Simulation summary

[DD-RSH-CAM] α-Si3N4 in P31c, Rh on Si's site, on the 6c site with 4 N neighbours at a mean 1.74 Å (remark: this charge state isn't settled): shortest Rh–N bond length, q = +1 = 1.80 angstrom, rhodium displacement from the lattice site in the +1 charge state = 0.32 angstrom, shortest Rh–N bond length, q = 0 = 1.84 angstrom, rhodium displacement from the lattice site in the 0 charge state = 0.33 angstrom, shortest Rh–N bond length, q = -1 = 1.91 angstrom, rhodium displacement from the lattice site in the -1 charge state = 0.31 angstrom